With r2SCAN+U, we obtain for CaCoO(AsO4) (P212121, no. 19) a mean Bader basin volume (Ca) of 12.1 Å³, a mean Bader basin volume (Co) of 7.8 Å³, a mean Bader basin volume (As) of 7.5 Å³ and a mean Bader basin volume (O) of 14.1 Å³.
With HSE06 + spin-orbit coupling, we obtain for holes in strontium niobium oxide Sr5Nb4O15 (P-3c1, no. 165) (remark: The holes are so heavy that they may hop rather than move in bands, which the calculation assumes) a Seebeck coefficient at 600 K (doping 1e+18 per cm³) of 821 μV/K, a Seebeck coefficient at 600 K (doping 1e+19 per cm³) of 623 μV/K, a Seebeck coefficient at 600 K (doping 1e+20 per cm³) of 424 μV/K and a Seebeck coefficient at 600 K (doping 1e+21 per cm³) of 224 μV/K.
With DFT-HSE06, we obtain for F on O's site next to N on O's site in alpha-quartz SiO2 (P3221) a binding energy (positive if they attract) (Fermi level at the valence band's top) of -0.70 eV.
Calculations on Cs3Hg2Cl2F5 (I4/mmm, no. 139) with r2SCAN+rVV10 yield a field gradient Vzz (Hg) of -14.0 ×10²¹ V/m², a field gradient's asymmetry (Hg) of 0.00, a quadrupole coupling size (Hg) of 131 MHz and a highest NQR line (Hg) of 65.7 MHz.